DFT (PBEsol) predicts that C2GeSi2Sn(11-20) (P3m1, no. 156) (film thickness 3.5 Å) has a calculated energy band gap of 0.58 eV.